Simulation summary

Pd4NiIn5 (P4/mmm), (110) face, slab thickness = 6.8 Å / HSE (remark: doubtful: it includes the strain energy of another functional's geometry) / specific surface energy 0.95 J/m^2
YZrP2 (R-3m), (10-10) surface, 8.8 Å film / rev-vdW-DF2 (remark: doubtful: it includes the strain energy of another functional's geometry) / specific surface energy 2.05 J/m^2
La5YIn6 (Immm), (001) face, slab thickness = 8.2 Å / MS-PBEl (remark: doubtful: it includes the strain energy of another functional's geometry) / specific surface energy 0.80 J/m^2
Zr8Au (I4/mmm), (100) face, slab thickness = 19.1 Å / HISS (remark: doubtful: it includes the strain energy of another functional's geometry) / specific surface energy 1.86 J/m^2
CoCuSn4 (P4/mmm), (101) surface, 10.8 Å film / r²SCAN (remark: doubtful: the cells may be in different spin or electronic states, so their differences needn't come from the stated change) / specific surface energy 0.61 J/m^2
barium hexafluoronickelate(IV) (R-3m), (11-20) face, slab thickness = 7.3 Å / r²SCAN / specific surface energy 0.29 J/m^2
Sn2Ge3C (Imm2), (100) face, slab thickness = 5.8 Å / r²SCAN / specific surface energy 0.71 J/m^2
Ni2MnGa (I4/mmm), (100) surface, 5.6 Å film / WC (remark: doubtful: it includes the strain energy of another functional's geometry) / specific surface energy 2.26 J/m^2
InSbTe2 (R3m), (11-20) surface, 6.4 Å film / PET-OMat-S (machine-learned potential) / specific surface energy 0.25 J/m^2
BaCu2Se2 (P-3m1), (11-20) face, slab thickness = 6.3 Å / r²SCAN / specific surface energy 0.30 J/m^2
SrAu2SnS4 (I222), (100) surface, 6.5 Å film / SevenNet-l3i5 (machine-learned potential) / specific surface energy 0.20 J/m^2
CrIr4 (I4/m), (001) face, slab thickness = 7.5 Å / r²SCAN+rVV10 (remark: doubtful: it includes the strain energy of another functional's geometry) / specific surface energy 3.25 J/m^2
CsPbCl2Br (P4/mbm), (100) face, slab thickness = 7.7 Å / HSE / specific surface energy 0.10 J/m^2
ordered Mg0.5Cd0.25Zn0.25O (P3m1), (11-20) face, slab thickness = 5.0 Å / MACE-MPA-0 (machine-learned potential) / specific surface energy 1.01 J/m^2
PtPd8Sn2 (Immm), (001) surface, 5.9 Å film / r²SCAN+SOC (remark: doubtful: it includes the strain energy of another functional's geometry) / specific surface energy 1.45 J/m^2
ordered Rb0.5K0.5Cl (Fm-3m), (110) face, slab thickness = 5.4 Å / r²SCAN / specific surface energy 0.21 J/m^2
RbMgRhCl6 (P312), (11-20) face, slab thickness = 9.4 Å / GGA-PBEsol / specific surface energy 0.37 J/m^2
FeRh2In (Fm-3m), (110) face, slab thickness = 8.7 Å / rMS-RPBEl (remark: doubtful: it includes the strain energy of another functional's geometry) / specific surface energy 1.57 J/m^2
LaMnRuP2 (I-4m2), (100) surface, 10.0 Å film / DFT-LDA (remark: doubtful: it includes the strain energy of another functional's geometry) / specific surface energy 2.08 J/m^2
ZrNiGe (Pnma), (001) face, slab thickness = 7.3 Å / r²SCAN+rVV10 / specific surface energy 2.69 J/m^2
IrRhNi2Al4 (R-3m), (11-20) surface, 8.3 Å film / r²SCAN / specific surface energy 1.65 J/m^2
HfNi2Cu (I4/mmm), (100) surface, 3.8 Å film / r²SCAN / specific surface energy 2.26 J/m^2
LaCuRhGe2 (I-4m2), (100) face, slab thickness = 8.4 Å / r²SCAN / specific surface energy 1.23 J/m^2
Hf3TiAs4 (P3m1), (11-20) surface, 5.6 Å film / r²SCAN / specific surface energy 1.55 J/m^2